Crystal & System & Method & Remark & Ru 3d5/2 CLS relative to the substrate component [eV] \\
\hline
clean RuAl(110) slab & surface Ru atom (bonded to 6 Al and 4 Ru, and to Cl of the adsorbate; 0.2 Å above the adsorbate-free surface's top heavy atom; one of 4 alike) beside intact adsorbed NbCl5, coverage = 1.00/nm2 & PBEsol ΔSCF on r²SCAN+rVV10 geometries & its lab check passed, but had no case like this; at best metastable, as a reacted form is lower & 0.28 \\